{"compound": "aluminum arsenide (AlAs)", "system": "under uniaxial strain of +1.5% in the [001] direction", "method": "DFT-PBE", "strain energy Es [meV/atom]": 1.209, "σ_uniaxial (tensile > 0) [GPa]": 1.124}
{"compound": "InGa₂P₂As", "space_group": "Imm2", "system": "uniaxial [100] strain of +2.4%, laterally clamped", "method": "GLLB-SC", "calculated electronic band gap [eV]": 1.4}